Computed values

According to DFT (r2SCAN), post-perovskite Fe2O3 in Cmcm has a density of states N(E) averaged over approximately EF ± 0.2 eV of 0.232 states/eV per atom, a spin polarisation in the vicinity of the Fermi level of 56.57 % and a maximum atom-resolved spin moment of 4.111 μB. Experimentally, Fe2O3 (α, corundum, R-3c) has an ordered moment of 5 μB (for Fe). According to DFT (LDA), Ti2Cr in I4/mmm (ε_biax = -1.5% in the (001) plane) has a mean atomic volume of 13.8 Å^3/atom. At the PET-OMat-S (machine-learned potential) level, Ca2Pt4AgSb3 in P-4m2 shows a mean atomic volume of 22.4 Å^3/atom. At the MS-PBEl level, La8Pd2Se2S3O in C2/m shows a density of states N(E) averaged over approximately EF ± 0.4 eV of 0.605 states/eV per atom. At the DFT-PBEsol level, CsGeO6I in P312 shows a CBM effective mass of 0.60 m_e. At the DFT-PBEsol level, SrBa3Ti4O12 in Amm2 shows a CBM effective mass of 0.58 m_e. According to r²SCAN+D3(BJ), Pd2SiS6 in C2/m has a calculated VBM–CBM gap of 0.59 eV. According to hybrid DFT (HSE06), Ti6NiIn in Pm-3 (at 1.5 GPa) has a mean atomic volume of 16.1 Å^3/atom.